DFT results

crystal, symmetry, case, theory, remark, result
orthorhombic SrPbTi2O6, "Pmm2, no. 25", -2.25% biaxial (010) strain at constant perpendicular cell length, PBEsol, doubtful, hole mass (harmonic mean over directions) 0.800 m_e
orthorhombic Ba2ScTaO6, "Amm2, no. 38", uniaxial [010] strain of -0.5%, PBE, doubtful, hole mass (harmonic mean over directions) 1.624 m_e
monoclinic ZrWO5, "Pm, no. 6", -, PBEsol, -, hole mass (harmonic mean over directions) 1.969 m_e
GaSe, -, sheet, PBEsol+D3, -, hole mass (harmonic mean over directions) 3.082 m_e; mean in-plane Young's modulus of the sheet 72.28 N/m
monoclinic H4MnO2BrCl, "Cm, no. 8", -, PBE, doubtful, hole mass (harmonic mean over directions) 2.038 m_e
MnCr2O4, I41md, -, PBE, doubtful, hole mass (harmonic mean over directions) 3.590 m_e
tetragonal Sc2S2Se, "I-4m2, no. 119", -, LDA, doubtful: the gap is so narrow that the bands may be inverted, hole mass (harmonic mean over directions) 1.119 m_e
Rb2CaH2Cl2, P4/mmm, on the lattice of K2CaH2Cl2, r2SCAN+D3(BJ), doubtful, hole mass (harmonic mean over directions) 1.958 m_e
CsCuH2O2, C2, -, PBE+U+D3(BJ), doubtful, hole mass (harmonic mean over directions) 2.198 m_e
orthorhombic MgCdHg2Se4, "Pmm2, no. 25", -, r²SCAN, -, hole mass (harmonic mean over directions) 0.174 m_e
trigonal CaH12O6Br2, "P321, no. 150", uniaxial [0001] strain of +1%, LAK, doubtful, hole mass (harmonic mean over directions) 1.379 m_e
monoclinic Ge4SSe3, "Pm, no. 6", -, rev-vdW-DF2, doubtful, hole mass (harmonic mean over directions) 0.474 m_e
monoclinic ZrSiO4, "P2_1/c, no. 14", -, PBEsol, doubtful, hole mass (harmonic mean over directions) 2.235 m_e
monoclinic KInH2O2, "Pm, no. 6", -, r²SCAN, -, hole mass (harmonic mean over directions) 0.061 m_e
orthorhombic LaTaO4, -, "[100], [010] shear strain component = +2.4%", PBE, doubtful, hole mass (harmonic mean over directions) 2.857 m_e
cubic double perovskite MgSr2TeO6, -, -, RPBE, doubtful, hole mass (harmonic mean over directions) 1.133 m_e